* PdMg$_2$Sr$_2$ [C2/c]: r2SCAN average QTAIM atomic volume of Sr 24.5 Å^3, average QTAIM atomic volume of Mg 24.7 Å^3, average QTAIM atomic volume of Pd 52.4 Å^3
* Ga$_8$CuMg$_2$ [P4/mmm]: r2SCAN (remark: metallic, and in good metals electrons carry most of the heat) Pugh's ratio B/G 5.13, compressional wave velocity 3.71 km s⁻¹, transverse wave speed c$_T$ 1.46 km s⁻¹, mean sound speed 1.65 km s⁻¹, Debye temperature (Θ$_D$) 190 K, minimum lattice thermal conductivity 0.55 W/mK